HSE06 on r2SCAN geometries run on amorphous InGaZnO4 (a-InGaZnO4), O atom (bonded to 2 In, 1 Ga and 1 Zn; to 1 In and 2 Ga without the defect; 2.39 Å from the defect) at an O vacancy holding one H (charge -1; as H on metal; the missing O was bonded to 1 In and 2 Ga; nearest metals Ga at 1.5 Å, Zn at 1.6 Å, Zn at 2.3 Å, Ga at 2.5 Å and Ga at 3.0 Å) (remark: such values missed their lab check; a learned potential made the glass; metals trap two of the electrons, and in HSE06 such forms are almost never as stable as charge +1) finished: NQCC C_Q for ¹⁷O = -3.75 MHz